DFT results

formula & system & method & remark & zinc-67 quadrupolar coupling C_Q [MHz] \\
\hline
amorphous InGaZnO_x (In/Ga/Zn molar ratio 1/3/6) & Zn atom (bonded to 4 O at 1.92 to 2.27 Å), quenched sample no. 1, free of defects & LAK on r²SCAN geometries & such values missed their lab check; a learned potential made the glass & 34.5 \\